First-principles data

At the HSE06 ΔSCF on r2SCAN+rVV10 geometries level, a B atom (in BCl2; bonded to 2 Cl, and to N of the surface) of reacted BCl3 (split into BCl2 (on N) and Cl (on Ga)) on bare GaN(10-10) (coverage 1.01 per nm²) (remark: not checked against measurements; other products may be lower; less sure, as electrons probably drifted into a level that the hole pulls down) shows a B 1s BE shift from B with 3 bonded Cl neighbors in BCl3 vapor of -2.30 eV.